At the LDA level, high-temperature clinoenstatite (MgO3Si) (C2/c, monoclinic) shows a ρ_calc of 3.183 g/cm^3, a mean distance to the closest neighbouring atom of 1.689 Å, an a-axis length of 9.985 Å, a lattice parameter b of 8.619 Å, a c-axis lattice parameter of 5.266 Å and a β angle of the conventional unit cell of 112.4 degrees. In the lab, MgO3Si (enstatite, Pbca) shows a density of 3.19 g/cm³ (initial density before shock).
At the GGA-PBE level, C2CrMo (R-3m, rhombohedral) shows a ρ_calc of 7.427 g/cm^3, a mean distance to the closest neighbouring atom of 2.106 Å, an a-axis length of 3.032 Å, a c-axis lattice parameter of 14.49 Å and an average Mo-site bond length (6 nearest neighbors) of 2.170 Å.
According to GGA-PBE, Ba3O9TaZr2 (P4/mmm, tetragonal) has a ρ_calc of 6.864 g/cm^3, a mean distance to the closest neighbouring atom of 2.257 Å, an a-axis length of 4.197 Å, a c-axis lattice parameter of 12.63 Å and an average Zr-site bond length (6 nearest neighbors) of 2.114 Å.
At the r²SCAN level, GePbSi4 (P3m1, trigonal) shows a ρ_calc of 4.638 g/cm^3, a mean distance to the closest neighbouring atom of 2.400 Å, an a-axis length of 4.037 Å, a c-axis lattice parameter of 9.949 Å and an average Pb-site bond length (4 nearest neighbors) of 2.601 Å.
According to rev-vdW-DF2, Al4B2N3Sb3 (P3m1) has a ρ_calc of 4.678 g/cm^3, a mean distance to the closest neighbouring atom of 2.120 Å, an a-axis length of 3.109 Å, a c-axis lattice parameter of 22.77 Å and an avg. 1NN shell distance (Sb site) of 2.469 Å.
At the GGA-PBE level, AgCaFO (P4/nmm, tetragonal) shows a ρ_calc of 5.238 g/cm^3, a mean distance to the closest neighbouring atom of 2.424 Å, an a-axis length of 3.731 Å, a c-axis lattice parameter of 8.333 Å and an average Ca-site bond length (4 nearest neighbors) of 2.315 Å.
At the GGA-PBE level, Hg3S2Se (P3m1, trigonal) shows a ρ_calc of 7.330 g/cm^3, a mean distance to the closest neighbouring atom of 2.619 Å, an a-axis length of 4.297 Å, a c-axis lattice parameter of 21.10 Å and an average Hg-site bond length (4 nearest neighbors) of 2.635 Å.
According to GGA-PBE, MgZnO2 (P3m1) has a ρ_calc of 4.118 g/cm^3, a mean distance to the closest neighbouring atom of 1.996 Å, an a-axis length of 3.300 Å, a c-axis lattice parameter of 5.204 Å and a smallest separation between any zinc atom and another atom of 2.005 Å.
According to rev-vdW-DF2, ordered WSe1.25Te0.75 (P3m1, trigonal) has a ρ_calc of 9.300 g/cm^3, a mean distance to the closest neighbouring atom of 2.623 Å, an a-axis length of 3.383 Å, a c-axis lattice parameter of 27.25 Å and an average W-site bond length (6 nearest neighbors) of 2.633 Å.
At the GGA-PBEsol level, CN3RuW3 (P3m1, trigonal) shows a ρ_calc of 14.53 g/cm^3, a mean distance to the closest neighbouring atom of 2.103 Å, an a-axis length of 2.852 Å, a c-axis lattice parameter of 11.46 Å and an average W-site bond length (6 nearest neighbors) of 2.170 Å.
According to rVV10, As2Ge2Te5 (P-3m1, trigonal) (P-3m1-type order, 43% pairs of dissimilar atoms) has a ρ_calc of 5.878 g/cm^3, a mean distance to the closest neighbouring atom of 2.921 Å, an a-axis length of 4.207 Å and a c-axis lattice parameter of 34.40 Å. In the lab, As2Ge2Te5 (trigonal, P-3m1) shows a density of 6.3 g/cm³ (X-ray density).
According to GGA-PBEsol, KAlZr2O6 (P4/mmm) has a ρ_calc of 4.277 g/cm^3, a mean distance to the closest neighbouring atom of 2.167 Å, an a-axis length of 4.061 Å, a c-axis lattice parameter of 8.111 Å and an average Al-site bond length (12 nearest neighbors) of 2.671 Å.